Computed values

| Compound | Space group | Case | Functional | Remark | Result |
|---|---|---|---|---|---|
| MgCu<sub>9</sub>In<sub>2</sub> | C2/m | B<sub>i</sub><sup>0</sup>, 36-atom cell, from the pure elements | WC | doubtful: it includes the strain energy of another functional's geometry | ΔE<sub>f</sub> 1.5 eV |
| Ga<sub>2</sub>Al<sub>2</sub>P<sub>3</sub>As | P3m1 | - | HSE06 | - | a 3.896 Å; c-axis length 12.82 Å; calculated density 3.560 g/cm3; mean nearest-neighbor separation 2.383 Å; min. internuclear distance 2.377 Å |
| Fe2CoGaC | P2/m | N substituting for C, 1 in 6 | PET-OMat-S (machine-learned potential) | - | ΔE<sub>sub</sub> -0.5 eV |
| YAlGe<sub>2</sub>O<sub>7</sub> | C2 | Ge<sub>i</sub><sup>0</sup>, 33-atom cell, from the pure elements | LDA | doubtful: it includes the strain energy of another functional's geometry | ΔE<sub>f</sub> 3.3 eV |
| TiMo<sub>2</sub>Ge<sub>6</sub> | C222 | Si<sub>Ge</sub> (next to 5 Ge, 2 Mo and 3 Ti), 1 in 24 | HSE06 | - | D(E) averaged from about 0.4 eV below to about 0.4 eV above E<sub>F</sub> 0.242 states/eV per atom |
| antifluorite Rb2O | Fm-3m | (110) surface, 4.7 Å film | LDA | - | computed bandgap energy 1.3 eV |
| IrGe2 | Fm-3m | (110) surface, 8.4 Å film | LDA | - | computed bandgap energy 0.0 eV |
| Ti<sub>3</sub>Co | Imm2 | (100)-oriented surface, 4.3 Å film | PBEsol | - | net magnetization 0.1 μ_B/atom |
| CoPt<sub>3</sub>Ni<sub>4</sub> | P4/mmm | - | PBEsol | - | stiffness matrix element C13 202.0 GPa; stiffness matrix element C33 300.5 GPa; stiffness matrix element C44 140.4 GPa; max. atomic spin moment m<sub>s</sub> 1.853 Bohr magnetons; isotropic Poisson ratio (VRH) 0.315 |
| Mg3La4Ge | P4/mmm | - | PET-MAD-S 1.6 (machine-learned potential) | - | minimum optical phonon frequency ω<sub>min</sub> at the Γ point (imaginary modes negative) 36.28 cm⁻¹ |
| CsRb<sub>2</sub>Ag<sub>3</sub>Bi<sub>2</sub> | R-3m | Zn<sub>Ag</sub>, 1 in 12 | vdW-DF-cx | doubtful: it includes the strain energy of another functional's geometry | ΔE<sub>sub</sub> 0.7 eV |
| Co<sub>2</sub>NiCu<sub>3</sub>Al<sub>6</sub> | Cm | Pd<sub>Cu</sub> (site 2 of 3), 1 in 9 | BEEF-vdW | - | D(E) averaged from about 0.4 eV below to about 0.4 eV above E<sub>F</sub> 0.361 states/eV per atom; spin polarisation near the Fermi level -4.04 % |
| copper zinc tin sulphide | I-4 | P<sub>S</sub>, 1 in 16 | HSE06 | - | computed largest E<sub>g</sub> near the Fermi energy 1.095 eV; computed ε(lowest unoccupied) − ε(highest occupied) 0.000 eV |
| Pt<sub>2</sub>AuZn<sub>6</sub> | C2/m | (010)-oriented surface, 7.6 Å film | HSE12s | - | computed bandgap energy 0.0 eV |
| HfZrMo | I4mm | (100)-oriented surface, 5.0 Å film | SG4 | - | D(E) averaged from about 0.2 eV below to about 0.2 eV above E<sub>F</sub> 1.335 states/eV per atom |
| Ba3LaS4 | P2/c | - | PET-MAD-S 1.6 (machine-learned potential) | - | minimum optical phonon frequency ω<sub>min</sub> at the Γ point (imaginary modes negative) 66.86 cm⁻¹ |